Simulation summary

Within HSE06 ΔSCF on r2SCAN+rVV10 geometries, a surface Al atom (bonded to 2 F and 3 O, and to N of the adsorbate; 0.8 Å below the adsorbate-free surface's top heavy atom; one of 2 alike) beside reacted NH (turned into FHN (with F from the slab, on Al)) on fluorinated α-Al₂O₃(0001) (15.3 bridging F/nm²) (coverage = 0.73/nm2) (remark: its lab check passed, but had no case like this; other products may be lower) is found to have an Al 2p3/2 core-level shift with respect to the substrate line of -0.16 eV. A surface Al atom (bonded to 6 Ru and 3 Al, and to O of the adsorbate; 0.1 Å above the adsorbate-free surface's top heavy atom) beside intact adsorbed COS on clean RuAl(110) surface (coverage = 1.00/nm2) was studied in r2SCAN ΔSCF on r2SCAN+rVV10 geometries (remark: its lab check passed, but had no case like this; at best metastable, as a reacted form is lower), where its Al 2p3/2 core-level shift with respect to the substrate line equals 0.80 eV, its initial-state contribution to the substrate-referenced aluminum 2p3/2 binding-energy shift equals 0.81 eV and its ΔBE_final(Al 2p3/2) vs. substrate peak equals -0.01 eV. A surface Al atom (bonded to 6 Ni and 4 Al, and to Cl of the adsorbate; 0.1 Å above the adsorbate-free surface's top heavy atom; one of 4 alike) beside intact adsorbed TaCl5 on clean NiAl(110) surface (coverage = 1.08/nm2) was studied in PBEsol ΔSCF on r2SCAN+rVV10 geometries (remark: its lab check passed, but had no case like this), where its Al 2p3/2 core-level shift with respect to the substrate line equals 0.41 eV. A surface Al atom (bonded to 3 N, and to C of the adsorbate; 0.1 Å above the adsorbate-free surface's top heavy atom) beside intact adsorbed C2H4 on clean AlN(101̄0) surface (coverage = 1.08/nm2) was studied in HSE06 ΔSCF on r2SCAN+rVV10 geometries (remark: its lab check passed, but had no case like this), where its Al 2p3/2 core-level shift with respect to the substrate line equals 0.09 eV. An Al atom (bonded to 2 C and Cl, and to O of the surface) of intact adsorbed AlMe2Cl on TMS-functionalized α-cristobalite SiO₂(101) with 2.4 O-TMS and 2.4 OH per nm² (coverage = 0.61/nm2) was studied in HSE06 ΔSCF on r2SCAN+rVV10 geometries (remark: not checked against measurements; one of several forms of this termination), where its Al 2p3/2 photoelectron binding-energy shift ΔE_b, taking Al bonded to 2 C and Cl in gaseous AlCl(CH3)2 as zero equals -2.13 eV. Within PBEsol ΔSCF on r2SCAN+rVV10 geometries, an Al atom (in C3H10AlN; bonded to H and N, and to Co and Si of the surface) of reacted AlH3(NMe3) (split into C3H11AlN (on Co and Si) and H (on Co)) on pristine CoSi₂(111) terminated by a complete Si–Co–Si triple layer (coverage = 0.91/nm2) (remark: not checked against measurements; other products may be lower) is found to have a core-level Al 2p3/2 binding-energy shift (relative to Al bonded to 3 H and N in gaseous AlH3(NMe3), after adding the adsorbate-free surface's work function) of 0.03 eV. Within r2SCAN ΔSCF on r2SCAN+rVV10 geometries, an Al atom (bonded to 3 C, and to O of the surface) of intact adsorbed AlEt3 on 4H-SiC(0001), with one OH on each top Si atom (coverage 1.02 per nm²) (remark: not checked against measurements; an idealized termination) is found to have a binding-energy shift of the Al 2p3/2 photoelectron peak relative to the Al site with 3 Al–C bonds in the gas-phase AlEt3 precursor of -1.94 eV, an initial-state part of the Al 2p3/2 shift (relative to Al bonded to 3 C in gaseous AlEt3) of -0.73 eV and a final-state (screening) part of the Al 2p3/2 shift (relative to Al bonded to 3 C in gaseous AlEt3) of -1.21 eV. An Al atom (bonded to 2 C and Cl, and to N of the surface) of intact adsorbed AlMe2Cl on amorphous Si₃N₄ bearing 4.3 NH₂ groups and 4.3 NH groups per square nanometer (coverage = 0.86/nm2) was studied in r2SCAN ΔSCF on r2SCAN+rVV10 geometries (remark: not checked against measurements; one small patch, and a learned potential made the glass; the surface is metastable, as it has a lower form), where its Al 2p3/2 photoelectron binding-energy shift ΔE_b, taking Al bonded to 2 C and Cl in gaseous AlCl(CH3)2 as zero equals -3.44 eV, its initial-state part of the Al 2p3/2 shift (relative to Al bonded to 2 C and Cl in gaseous AlMe2Cl) equals -2.13 eV and its final-state (screening) part of the Al 2p3/2 shift (relative to Al bonded to 2 C and Cl in gaseous AlMe2Cl) equals -1.31 eV.